First-principles data

Task: estimate the transition-state theory on r2SCAN+rVV10 result for the reaction Si2H6 → SiH2(SiH3)* + H* (opening one of the surface's Si-O bonds) on dried amorphous SiO2 with 1.4 × 10¹⁴ free OH/cm² and strained, exposed surface Si (1.45 nm² slab cell, gas phase at 10 Pa) (remark: this method missed its lab check on sticking probabilities; a lower, reacted state exists; one patch of a glass that a learned potential made; the slab has a lower form).
Answer: E_a(from adsorbed state, 250 °C) in the Arrhenius rate law 0.37 eV, base-10 logarithm of the Arrhenius A factor for reaction from the adsorbed precursor state in s⁻¹ at 250 °C 10.7, log10 of the surface reaction rate constant relative to the adsorbed state, k in s⁻¹, T = 250 °C 7.2, common logarithm of the rate coefficient for the reverse process (per second) at 250 °C -2.5 and log10 of the forward turnover frequency in s⁻¹ at 250 °C, neglecting the reverse reaction -0.2